Simulation summary

[r2SCAN meta-GGA] TaHfSTe3 (P3m1, No. 156): calculated band gap = 0.00 eV
[DFT (PBEsol)] chromium gallium carbide MAX phase (P6_3/mmc, No. 194): formation energy = -0.21 eV per atom
[HSE06 hybrid DFT] HfSc5N6 (C2/m, No. 12), uniaxial strain ε = -1% along [100]: calculated band gap = 0.00 eV
[PET-OMat-S (machine-learned potential)] Ir3UB2 (P6/mmm, No. 191), uniaxial strain ε = +1% along [0001] (remark: without LO-TO splitting): highest zone-center phonon = 649 cm⁻¹
[MACE-MPA-0 (machine-learned potential)] La3LuO (Pm-3m, No. 221): bulk modulus = 56 GPa
[r2SCAN meta-GGA] Al3Ru (P6_3/mmc, No. 194), (11-20) biaxial strain, ε = +2%: mean in-plane stress, positive in tension = 5.265 GPa
[PET-OMAD-S (machine-learned potential)] Al4In2P3Sb3 (P3m1, No. 156): volume = 26.1 Å³ per atom
[r2SCAN meta-GGA] Mg7Pt (Fm-3m, No. 225): density = 3.859 g/cm³, mean distance to the nearest neighbour = 3.029 Å, lattice constant a = 8.566 Å, mean distance from the Mg site to its 12 nearest neighbours = 3.029 Å